According to DFT-PBEsol, a single W atom adsorbed on a pseudomorphic Ru bilayer on Rh(111) (remark: not checked against measurements; the added element's arrangement is assumed) has a lowest hopping diffusion barrier of 0.645 eV.
At the r2SCAN+rVV10 level, Pd_1 on Pt(100) (remark: this method missed its lab check on barriers) shows a lowest hopping diffusion barrier of 0.853 eV and an E_a for exchange with a surface atom of 0.674 eV.
According to r2SCAN+rVV10, Zn_1 on Al(110) (remark: this method missed its lab check on barriers) has a lowest hopping diffusion barrier of 0.403 eV, a hopping barrier in the direction with the second-lowest diffusion barrier of 0.759 eV and an E_a for exchange with a surface atom of 0.461 eV.
At the RPBE level, Y_1 on Au(100) (remark: the same calculation in r2SCAN+rVV10 missed its lab check on barriers; the adatom is metastable, as it's lower once it enters or rearranges the surface) shows a lowest hopping diffusion barrier of 0.693 eV and an E_a for exchange with a surface atom of 0.024 eV.